First-principles data

Compound, Case, Method, Remark, Result
a-SiO₂ with a surface OH coverage of 4.1 per nm², "reaction O-[C3H9Si]* + Ru(acac)2(CO)2 → O-Ru(acac)(CO)2* + [C3H9Si]acac (Ru(acac)2(CO)2 = bis(acetylacetonato)dicarbonylruthenium) at a full inhibitor layer of (dimethylamino)trimethylsilane (bound by SiMe3(NMe2) + H* → SiC3H9* + C2H7N; 2.8 per nm²), less one molecule per cell,, 1.45 nm² cell", r²SCAN+rVV10, one patch of a glass that a learned potential made; the slab has a lower form, "shorter of the two Si-O distances involved in the reaction at the transition state 2.00 Å; longer of the two Si-O distances involved in the reaction at the transition state 2.43 Å; transition-state Ru···O separation, minimum of 3 reacting pairs 2.07 Å; longest of 3 reacting Ru–O distances in the TS geometry 2.10 Å"
clean molybdenum (110) surface, "reaction Mo-[C5H13O2Si]* + MoO2Cl2 → Mo-MoOCl2(O[C5H13O2Si])* at a full inhibitor layer of trimethoxy(propyl)silane (bound by Si(nPr)(OMe)3 → SiC5H13O2* + CH2O* + ½ H2; 2.0 per nm²), 1.54 nm² cell", r²SCAN+rVV10, -, Si–O distance between the reacting atoms in the transition state 2.58 Å; Si–Mo distance between the reacting atoms in the transition state 3.37 Å; d(Mo–Mo) of the reacting atoms at the TS 3.05 Å
a-Al₂O₃ with a surface OH coverage of 7.2 per nm², "reaction O-[C4H12NSi]* + MoO2Cl2 → O-MoOCl2(O[C4H12NSi])* at a full inhibitor layer of bis(dimethylamino)dimethylsilane (bound by SiMe2(NMe2)2 + H* → SiC4H12N* + C2H7N; 1.8 per nm²), 1.11 nm² cell", r²SCAN+rVV10, one patch of a glass that a learned potential made; the slab has a lower form, shorter of the two Si-O distances involved in the reaction at the transition state 1.90 Å; longer of the two Si-O distances involved in the reaction at the transition state 2.07 Å; Mo–O distance between the reacting atoms in the transition state 1.94 Å
amorphous Ta2O5 with 4.7 OH per nm², "reaction O-[C5H13O2Si]* + MoO2Cl2 → O-MoOCl2(O[C5H13O2Si])* at a full inhibitor layer of trimethoxy(propyl)silane (bound by Si(nPr)(OMe)3 + H* → SiC5H13O2* + CH4O; 1.6 per nm²), 1.27 nm² cell", r²SCAN+rVV10, one patch of a glass that a learned potential made; the slab has a lower form, shorter of the two Si-O distances involved in the reaction at the transition state 1.73 Å; longer of the two Si-O distances involved in the reaction at the transition state 2.07 Å; Mo–O distance between the reacting atoms in the transition state 1.98 Å